First-principles data

## monoclinic B2 Eu1 O2 S2 in C2/c, no. 15
DFT-r2SCAN results
remark: the magnetic order is undecided
net spin moment: 1.00 Bohr magnetons per atom